First-principles data

R-3m B6As(10-11) on Pn-3m Cu2O(110), fit 3 by r2SCAN+rVV10 with HSE06 band edges => valence offset (film less substrate) -0.865 eV, conduction offset (film less substrate) 0.574 eV
cubic ZrC(100) on top of cubic CsPbF3(100) by r2SCAN+rVV10 => shortest distance across 2.23 Å, interface dipole 0.759 eV
Au(001) in contact with Al2SiO5(101) (andalusite structure) by r2SCAN+rVV10 with HSE06 band edges => electron barrier 3.53 eV
ML α-In2Se3 (tetrahedral In down) on an Ag(100) electrode by r2SCAN+rVV10 with HSE06 band edges (remark: this method failed a lab check: a barrier's change between two contacts, against spectra) => electron barrier 0.0978 eV, hole barrier 1.44 eV
tetragonal CuMnAs(110) on top of orthorhombic BaPdS2(110) by r2SCAN+rVV10 (remark: this method failed a lab check: work of separation) => work of separation 1.28 J/m²
3C-Ag(100) on top of cubic Mg3NF3(100) by r2SCAN+rVV10 (remark: this method failed a lab check: work of separation) => work of separation 1.05 J/m²
C2/c LiTa3O8(110) on Fm-3m KI(100) by r2SCAN+rVV10 => work of separation 0.362 J/m², shortest distance across 2.59 Å, interface dipole 0.122 eV
orthorhombic Ba2ZnAs2(010) with a cubic LaPd3(100) overlayer by r2SCAN+rVV10 with HSE06 band edges (remark: this method failed a lab check: a barrier's change between two metals on one substrate) => electron barrier 0.634 eV, hole barrier 0.482 eV
cubic BAs(110) on top of tetragonal SnO2(110) by r2SCAN+rVV10 => work of separation 1.31 J/m², shortest distance across 1.39 Å, interface dipole -0.925 eV
F-43m GaAs(110) on F-43m ZnSe(110) by r2SCAN+rVV10 with HSE06 band edges => valence offset (film less substrate) 1.03 eV, conduction offset (film less substrate) -0.00771 eV [expt.: the interface of GaAs with ZnSe: valence band offset = 0.96 eV (GaAs's edge is the higher); the interface of ZnSe with GaAs: conduction band offset = 0.75 eV (in size, (001) face, ZnSe on GaAs(001), Se-rich interface, photoemission)]
Cmc21 Si2N2O(010) on F-43m CdTe(100) by r2SCAN+rVV10 => work of separation 1.15 J/m², shortest distance across 2.26 Å, interface dipole 0.450 eV
Pd3Sc2 (Cmcm) by r2SCAN => volume 17 Å³/atom
cubic Ge(100) on top of spinel ZnCr2O4(100) by r2SCAN+rVV10 => shortest distance across 1.82 Å, interface dipole -0.620 eV
C2/m BiSe2(10-1) on F-43m GaAs(111)A, fit 3 by r2SCAN+rVV10 => shortest distance across 2.34 Å
InCu6Ge (P-6m2), partner: Zn(0001) by r2SCAN+rVV10 => work of adhesion to Zn(0001) by r2SCAN+rVV10 2.09 J/m², wetting ratio with Zn(0001) by r2SCAN+rVV10 1.76
Si0.25Ge0.75/Ge0.90625Sn0.09375, pseudomorphic on Ge(001) by HSE06 + spin-orbit coupling => electron barrier from the first layer into the second 0.0203 eV, hole barrier from the first layer into the second -0.349 eV, calculated first layer's gap 0.788 eV, calculated second layer's gap 0.459 eV
tetragonal SnO(001) on top of cubic KBr(100) by r2SCAN+rVV10 => work of separation 0.192 J/m², shortest distance across 3.73 Å, interface dipole 0.278 eV
orthorhombic Mo2C(010) on top of trigonal SrSb2O6(11-20), fit 2 by r2SCAN+rVV10 => shortest distance across 1.95 Å, interface dipole -0.0252 eV
hexagonal NbSe2(0001) on top of hexagonal Co(0001) by r2SCAN+rVV10 => shortest distance across 2.35 Å
hexagonal TaB2(10-11) on top of half-Heusler NbFeSb(110) by r2SCAN+rVV10 => shortest distance across 2.18 Å, interface dipole 0.640 eV
orthorhombic Sc2Te3(001) with a cubic SrTl(110) overlayer by r2SCAN+rVV10 with HSE06 band edges (remark: this method failed a lab check: a barrier's change between two metals on one substrate) => electron barrier 0.0893 eV, hole barrier 0.239 eV
body-centered cubic Na(110) on top of NaCl-type PaN(100) by r2SCAN+rVV10 => work of separation 0.893 J/m², shortest distance across 2.68 Å, contact potential 0.212 eV
cubic Bi4Si3O12(100) with a face-centered cubic Pt(100) overlayer by r2SCAN+rVV10 with HSE06 band edges (remark: this method failed a lab check: a barrier's change between two metals on one substrate) => electron barrier 3.03 eV, hole barrier 1.80 eV
face-centered cubic Al(100) on top of tetragonal CaHI(001) by r2SCAN+rVV10 => shortest distance across 3.67 Å, interface dipole 0.260 eV
TaNbC2 (R-3m) by r2SCAN (remark: the crystal is unstable) => energy given off on taking up solid Ni 0.15 eV per Ni atom
Zr3Sc5N8 (R-3m) by r2SCAN => shear modulus 175 GPa, Young's modulus 420 GPa
Fm-3m Cu(110) on Cmc21 BaZnF4(010) by r2SCAN+rVV10 (remark: this method failed a lab check: work of separation) => work of separation 0.507 J/m²
P-1 HfZrO4(001) [baddeleyite (001)] on Pbca HfO2(010) by r2SCAN+rVV10 with HSE06 band edges => valence offset (film less substrate) 0.496 eV, conduction offset (film less substrate) -0.145 eV
face-centered cubic Au(110) on top of rhombohedral RbTmS2(10-14) by r2SCAN+rVV10 => shortest distance across 2.43 Å, interface dipole 2.00 eV
ML MoSe2 on a V(110) electrode by r2SCAN+rVV10 => unrelaxed work of separation 1.84 J/m², spacing 2.25 Å, work function of the contact 4.92 eV, change of vacuum level on adding the sheet -0.357 eV
monoclinic Lu2WO6(100) on top of cubic Si(100), fit 2 by r2SCAN+rVV10 => work of separation 1.63 J/m², shortest distance across 1.66 Å, interface dipole -1.19 eV
orthorhombic Ca2SnO4(010)/zircon-type ZrSiO4(100) by r2SCAN+rVV10 with HSE06 band edges => valence offset (film less substrate) 0.147 eV, conduction offset (film less substrate) -1.87 eV